First-principles data

Calculations on Sc2C (P-3m1) with DFT-LDA yield an average DOS within approximately ±0.2 eV of the Fermi level of 0.930 states/eV per atom and a ⟨vF⟩ of 2.105 10⁵ m/s. Calculations on Be3HgS4 (P-43m) with r2SCAN meta-GGA (remark: without LO-TO splitting) yield an ω_max(Γ) of 551 cm⁻¹. With GGA-PBEsol, we obtain for Bi2RuFeO6 (P4/mmm) a net magnetic moment μ of 0.5 Bohr magnetons per atom. With HSE06 hybrid DFT, we obtain for Rb2MgMnF6 (rubidium magnesium manganese fluoride) (P4/mmm, #123) (+1% biaxial strain in the (001) plane) (remark: not the ground state) a V/N of 15 Å3/atom. With r2SCAN+D3(BJ), we obtain for ZrTeFI (R3m) a V/N of 25 Å3/atom. Calculations on D03 Fe3Al (-1.2% uniaxial strain along [111]) with DFT-LDA (remark: doubtful) yield a V/N of 11 Å3/atom. With r2SCAN meta-GGA, we obtain for the Ti-Fe-Co-In compound Ti8FeCo3In4 (P1, #1) (at 12 GPa) a unit-cell parameter a of 6.003 angstrom, a b lattice parameter of 6.210 angstrom, a lattice parameter c of 7.423 angstrom, a D_calc of 7.304 g/cm³, a mean nearest-neighbour (NN) spacing of 2.406 angstrom and a minimum distance from In to its nearest neighbors of 2.628 angstrom. With MGGAC, we obtain for the Ca-Cd-Sn compound Ca2CdSn (Fm-3m, #225) a reflectance R at λ = 589 nm of 50.60 %, a refractive index n (λ = 589 nm) of 2.325, an optical constant k at λ = 589 nm of 2.788, a refractive index n (λ = 193 nm) of 0.754 and an optical constant k at λ = 193 nm of 1.530. Calculations on W3Pb (Pm-3n) (+0.5% biaxial strain in the (111) plane) with r2SCAN+rVV10 yield an average DOS within approximately ±0.2 eV of the Fermi level of 0.556 states/eV per atom, a strain energy Es of 0.828 meV atom⁻¹ and a mean in-plane stress (negative in compression) of 1.571 GPa. With r2SCAN+rVV10, we obtain for Cs2Cu2CrTe4 (cesium copper chromium telluride) (C2/m, #12) an average DOS within approximately ±0.2 eV of the Fermi level of 0.339 states/eV per atom, a spin polarization around the Fermi energy of 10.06 % and a largest on-site spin moment of 3.349 μ_B. With r2SCAN+rVV10, we obtain for CaH2S2 (P-3m1, #164) a V/N of 19 Å3/atom. Calculations on the Ca-Mg-Al-Ga compound CaMg5AlGa (C2/c, #15) with r2SCAN+D3(BJ)-ATM yield an average DOS within approximately ±0.4 eV of the Fermi level of 0.346 states/eV per atom. With vdW-DF-cx, we obtain for V2AlC (vanadium aluminum carbide) (R3m, #160) (remark: doubtful: it includes the strain energy of another functional's geometry) a ΔE relative to P63/mmc of 12.76 meV atom⁻¹. With r2SCAN meta-GGA, we obtain for Ti2PtNiSi2 (titanium platinum nickel silicide) (R3m, #160) an elastic modulus C33 of 316.2 GPa, an elastic modulus C44 of 82.43 GPa, a polycrystalline Poisson's ratio ν (Hill average) of 0.286, a longitudinal sound speed in the polycrystalline material of 6.318 km/s, a transverse sound velocity vt of the polycrystalline aggregate of 3.461 km/s and an elastic Debye temperature θD of 460.1 K. Calculations on CoNiAs (P4/nmm) with MACE-MPA-0 (machine-learned potential) yield a frequency of the lowest Γ-point optical mode (negative values denote imaginary frequencies) of 63.37 cm⁻¹. With PBEsol+D3, we obtain for LiClF6 (R-3, #148) (remark: doubtful: it relaxed to a cell whose proportions differ from the given one's by over 8%) a V/N of 13 Å3/atom.